Simulation summary

ordered CuS0.5Se0.5 (P3m1), uniaxially strained by -0.5% along [11-20] | rev-vdW-DF2 | lattice parameter along the a axis 3.879 Å | length of lattice vector c 17.00 Å | mass per unit volume 5.377 g/cc | average nearest-neighbor distance 2.290 Å | minimum first-shell distance around Se 2.277 Å | first-shell Se bond distance (max.) 2.413 Å
Sc2YAlN4 (Cm) | r²SCAN+D3(BJ)-ATM | formation energy -1.85 eV atom⁻¹